Simulation summary

* HfRuAl2 (F-43m): PET-MAD-S 1.6 (machine-learned potential) shear modulus (Hill average) 25.24 GPa, Young's modulus (Hill average) 71.91 GPa, elastic constant C11 160.9 GPa, elastic constant C12 158.2 GPa, elastic constant C44 77.68 GPa, Poisson's ratio (Hill average) 0.425